DFT results

compound; symmetry; system; method; average distance from the Lu site to its 4 nearest neighbors [Å]
LuGaAl₂O₆; C2/m; -; DFT-PBEsol; 2.191
Lu2O2Se; P-3m1; on the lattice of Pr2O2Se; DFT-PBEsol; 2.304
La₃LuO₆; Pm; -; DFT-r2SCAN; 2.192
LuAlGa2O6; Cm; -; DFT-r2SCAN; 2.187